Simulation summary

With r2SCAN, we obtain for monoclinic intermetallic Pd2Pt3Cu4 (space group #12) a V_zz(Pd) of 0.51 ×10²¹ V/m², an asymmetry parameter of the electric field gradient at Pd of 0.67, a Pd quadrupolar coupling magnitude of 8.16 MHz and a highest ν_NQR(Pd) of 2.28 MHz.

With r2SCAN, we obtain for rhombohedral CaCr4O8 (calcium chromium oxide) (space group #166) a Curie temperature T_C of 195 K, a mean-field critical temperature of 343 K, a T_CW of 316 K, a magnon bandwidth of 108 meV, a quadratic spin-wave dispersion coefficient of 54 meV Å² and an exchange stiffness A of 1.4 pJ/m.

Calculations on orthorhombic intermetallic LaPtAg (space group #62) with r2SCAN yield a V_zz(Pt) of -26.4 ×10²¹ V/m² and an asymmetry parameter of the electric field gradient at Pt of 0.77.

With r²SCAN with spin–orbit coupling, we obtain for V6FePt (space group Amm2) a Fe orbital moment for magnetization along the b axis of 0.045 Bohr magnetons and an orbital contribution to the Pt magnetic moment with spins oriented along the a axis of 0.010 Bohr magnetons.

Calculations on tetragonal intermetallic TiCrPt6 (space group #123) with r²SCAN with spin–orbit coupling yield a Ti orbital moment for magnetization along the c axis of -0.033 Bohr magnetons, an orbital contribution to the Ti magnetic moment with spins oriented along the a axis of -0.028 Bohr magnetons and an orbital contribution to the Cr magnetic moment with spins oriented along the a axis of 0.068 Bohr magnetons.

With r2SCAN, we obtain for tetragonal intermetallic Au2Zn2Bi (space group #139) a V_zz(Au) of -17.8 ×10²¹ V/m², an asymmetry parameter of the electric field gradient at Au of 0.00, an Au quadrupolar coupling magnitude of 235 MHz and a highest ν_NQR(Au) of 118 MHz.

Calculations on 193Ir Mössbauer spectroscopy of triclinic PtIrGe6S2 (space group #2) with r2SCAN yield a quadrupole splitting ΔE_Q of Ir of 2.77 mm/s, a V_zz(Ir) of 17.7 ×10²¹ V/m² and an asymmetry parameter of the electric field gradient at Ir of 0.32.

With r2SCAN, we obtain for rhombohedral intermetallic Ti12Nb6Ir (space group #148) a V_zz(Ir) of -3.20 ×10²¹ V/m² and an asymmetry parameter of the electric field gradient at Ir of 0.00.